Computed values

At the PBE0@PBE level, Al1 Ga1 N2 in R3m (ε_biax = +1.6% in the (0001) plane, all other strains zero) shows a computed band-gap energy of 4.43 eV.